a-SnO2, reaction Sn-O + H2O → Sn-OH + H-O of one molecule with one Sn-O bond, at one 2.05 Å bond picked as typical, with the attacked Sn bonded to 6 O, and the leaving O to 3 Sn at angles of 102° and 130° to the bond, with the molecule beside it, before it reacts; r2SCAN+rVV10 (remark: a learned potential made the glass; other bonds change too); r(Sn_attacked–O_leaving) 2.42 Å; r(Sn_attacked–O_molecule) 2.90 Å; separation between the incoming molecule's O and the transferred H 1.04 Å; distance of the transferred hydrogen atom from the leaving oxygen atom 1.42 Å
wurtzite aluminum nitride in P63mc, No. 186, complex of interstitial H and a Hf dopant on an Al site, charge +1, spin 1/2, about Cs symmetry, nucleus: Hf with 5 N at 2.03 to 2.92 Å and 1 H at 2.08 Å, part of the defect, 2.08 Å from the atom with the most spin; PBEsol on HSE06 geometries (remark: this charge is never the stable one; the isotropic part lacks core polarization); Hf-177 isotropic HFCC -11.8 MHz; dipolar ¹⁷⁷Hf hyperfine coupling constant T (A∥ = a_iso + 2T) 12.1 MHz